DFT results

Pd adatom on the Si-terminated PdSi(011) surface (MnP structure), ideal bulk truncation, energetically most favorable termination by RPBE (remark: the same calculation in r2SCAN missed its lab check on pure metals' adatoms; this ideal face wouldn't be stable in equilibrium) -> migration barrier (along [100]) 0.75 eV, activation energy of diffusion, formation plus migration (along [100], stoichiometric crystal at 300 °C) 1.70 eV, migration barrier (across [100]) 0.64 eV, activation energy of diffusion, formation plus migration (across [100], stoichiometric crystal at 300 °C) 1.60 eV
CuAu-type InGaAs2, B diffusing interstitially, an ordered alloy, path: the lowest for long-range travel within one plane, charge +1 by DFT (r2SCAN) (remark: not checked against measurements) -> migration barrier 1.03 eV, migration volume (positive if pressure raises the barrier) 0.5 Å³, slope of the migration barrier with tensile biaxial strain in the (001) plane 133 meV/%, slope of the migration barrier with tensile strain under uniaxial stress along [100] of the tetragonal cell (minimum over orientations) 41 meV/%, slope of the migration barrier with tensile strain under uniaxial stress along [100] of the tetragonal cell (maximum over orientations) 90 meV/%
V_Al on the Al-terminated (100) surface of CsCl-type RhAl, ideal bulk truncation, energetically most favorable termination by DFT (PBEsol) (remark: the same calculation in r2SCAN missed its lab check on pure metals' adatoms; this ideal face wouldn't be stable in equilibrium) -> migration barrier 0.69 eV
HfZrO4 [Pc], C migration by the interstitial mechanism, an ordered alloy, path: the lowest for long-range travel along one line, charge -2 by DFT (r2SCAN) (remark: not checked against measurements) -> migration barrier 1.28 eV
vacant Al site on the (110) surface of tetragonal D0_22 Al3Nb with Al termination, ideal bulk truncation, energetically most favorable termination by DFT (r2SCAN) (remark: this method missed its lab check on pure metals' adatoms) -> migration barrier (along [-110]) 0.80 eV, activation energy of diffusion, formation plus migration (along [-110], stoichiometric crystal at 300 °C) 2.23 eV, migration barrier (across [-110]) 1.16 eV, activation energy of diffusion, formation plus migration (across [-110], stoichiometric crystal at 300 °C) 2.60 eV
zirconium trialuminide [No. 139], vacant Al site (Va_Al), ZrAl3 prototype, tI16 by DFT (PBEsol) (remark: the same calculation in r2SCAN missed its lab check on diffusion in compounds) -> migration barrier (in the basal plane) 0.94 eV, activation energy of diffusion, formation plus migration (in the basal plane, stoichiometric crystal at 300 °C) 2.56 eV, migration barrier counted from the lowest metastable state on its path (in the basal plane) 0.84 eV, migration barrier (along c) 1.14 eV, activation energy of diffusion, formation plus migration (along c, stoichiometric crystal at 300 °C) 2.76 eV
molybdenum [No. 229], vacancy-mediated migration of Na, Mo-site substitutional–vacancy pair, vacancy also on the Mo site by RPBE on r2SCAN geometries (remark: not checked against measurements) -> migration barrier (in all three dimensions) 1.26 eV, top of the highest hop in which the guest moves (above the lowest guest-vacancy pair) 0.28 eV, solute-vacancy binding energy (positive if they attract) 0.33 eV
niobium nitride [No. 187], Mo diffusing interstitially by DFT (r2SCAN) (remark: not checked against measurements) -> migration barrier (along [001]) 1.68 eV, migration barrier (in all three dimensions) 1.94 eV, solution energy at the highest saddle (against bulk Mo) 13.70 eV
α-beryllium oxide, As diffusing interstitially, path: the lowest for long-range travel, charge -1 by DFT (PBEsol) (remark: not checked against measurements) -> migration barrier 0.95 eV
diffusion of the Al vacancy in bulk Al3Sc by rev-vdW-DF2 (remark: the same calculation in r2SCAN missed its lab check) -> migration barrier 0.91 eV
Al3Hf [No. 139], vacant Hf site (Va_Hf), TiAl3 prototype, Pearson symbol tI8 by DFT (PBEsol) (remark: the same calculation in r2SCAN missed its lab check on diffusion in compounds) -> migration barrier (in the basal plane) 2.75 eV, activation energy of diffusion, formation plus migration (in the basal plane, stoichiometric crystal at 300 °C) 4.71 eV
TiSi2 [Fddd], Ti migration by the vacancy mechanism, self-diffusion, axes a < b < c by optB86b-vdW on r2SCAN geometries (remark: not checked against measurements; an upper bound; activation energies built on it missed their lab check) -> migration barrier (along [011]) 3.69 eV, upper bound on the migration barrier (in all three dimensions) 4.50 eV
vanadium nitride [No. 187], vacancy-mediated migration of Al, V-site substitutional–vacancy pair, vacancy also on the V site by HSE06 on r2SCAN geometries (remark: not checked against measurements; a structure wasn't relaxed in its final electronic state; a hybrid on so coarse a k-mesh is unreliable in a metal; activation energies built on it missed their lab check) -> migration barrier (within the (001) plane) 2.20 eV
CuAl [No. 12], interstitial Al (Al_i), β = 125° by DFT (PBEsol) (remark: the same calculation in r2SCAN missed its lab check on diffusion in compounds; its lowest form is Al on Cu's site plus Cu interstitial) -> migration barrier (along b) 0.84 eV, activation energy of diffusion, formation plus migration (along b, stoichiometric crystal at 300 °C) 1.80 eV, migration barrier counted from the lowest metastable state on its path (along b) 0.24 eV, migration barrier (along c) 1.10 eV, activation energy of diffusion, formation plus migration (along c, stoichiometric crystal at 300 °C) 2.06 eV, migration barrier counted from the lowest metastable state on its path (along c) 0.51 eV
titanium carbide [No. 225], vacancy-mediated migration of Si, Ti-site substitutional–vacancy pair, vacancy also on the Ti site by HSE06 on r2SCAN geometries (remark: not checked against measurements; an upper bound; a lower path may be missing; a hybrid on so coarse a k-mesh is unreliable in a metal; activation energies built on it missed their lab check) -> migration barrier (in all three dimensions) 5.08 eV
the Si adatom on Ni-terminated δ-Ni2Si(100), ideal cut, lowest-energy termination by RPBE (remark: the same calculation in r2SCAN missed its lab check on pure metals' adatoms) -> migration barrier (along [010]) 0.78 eV, activation energy of diffusion, formation plus migration (along [010], stoichiometric crystal at 300 °C) 1.35 eV, migration barrier (across [010]) 0.66 eV, activation energy of diffusion, formation plus migration (across [010], stoichiometric crystal at 300 °C) 1.23 eV